First-principles data

| Crystal | Symmetry | Theory | Effective mass of electrons [m_0] |
|---|---|---|---|
| CsAcTiS4 | P21/m, no. 11 | r2SCAN+rVV10 | 2.50 |
| Ca3La2PuN6 | C2/m | r2SCAN meta-GGA | 8.30 |
| Ca3LaRhO6 | R-3c | r2SCAN meta-GGA | 4.10 |
| SrWF6 | R-3, no. 148 | r2SCAN+U | 29.00 |